ωB97X-D3(BJ) run on gaseous SiMe3(NHMe), name: trimethyl(methylamino)silane finished: distance from central Si to ligand C = 1.877 angstrom, Si–N distance = 1.731 angstrom, smallest C–Si–C valence angle = 108 degrees, largest C–Si–C bond angle = 111 degrees, minimum bond angle θ(C–Si–N) = 107 degrees, largest ∠C–Si–N = 112 degrees